Computed values

Formula  Space group  Theory  Constringence
triclinic C36H26Cl2N2O8  P-1, #2  r²SCAN+rVV10 shifted to the HSE06 gap  6.5
triclinic C20H22CdN8O6  P-1, #2  r²SCAN+rVV10 shifted to the HSE06 gap  5.1
tetragonal CsBrCl  I4/mmm, #139  r²SCAN+rVV10 shifted to the HSE06 gap  6.9
C15H9N  Fdd2  r²SCAN+rVV10 shifted to the HSE06 gap  7.7
monoclinic CsRbCl6  P2/m, #10  r²SCAN+rVV10 shifted to the HSE06 gap  16
monoclinic C21H15ClO  Cc, #9  r²SCAN+rVV10 shifted to the HSE06 gap  5.3
monoclinic SrF3  P21/m, #11  r²SCAN shifted to the HSE06 gap  14
monoclinic ZnPdF5  C2/c, #15  r²SCAN shifted to the HSE06 gap  4.7
triclinic C22H16N2  P-1, #2  r²SCAN+rVV10 shifted to the HSE06 gap  11
monoclinic K2Cd(N3)4  C2/m, #12  r²SCAN shifted to the HSE06 gap  26
triclinic C22H30O6S2  P-1, #2  r²SCAN+rVV10 shifted to the HSE06 gap  4.9
monoclinic CsNiO2  C2/m, #12  r²SCAN+U shifted to the HSE06 gap  8.9
orthorhombic C6H8NNaO5  Ima2, #46  r²SCAN+rVV10 shifted to the HSE06 gap  5.2